Computed values

| Compound | Space group | System | Functional | Remark | Energy of substitution [eV] |
|---|---|---|---|---|---|
| hexagonal TaBaSe3 | No. 194 | Sc_{Ba} center, 1 out of 6 | LDA | doubtful: it includes the strain energy of another functional's geometry | 2.54 |
| orthorhombic PdTiSi | No. 62 | As_{Si} center, 1 out of 16 | TM | doubtful: it includes the strain energy of another functional's geometry | 0.19 |
| monoclinic Sn2Ge3 | No. 12 | B_{Ge} center (site 2 of 3), 1 out of 18 | PET-OMat-S (machine-learned potential) | - | 1.67 |
| trigonal Ga2B4As3Sb3 | No. 156 | Al_{B} center (site 3 of 4), 1 out of 12 | PBEsol | - | 0.18 |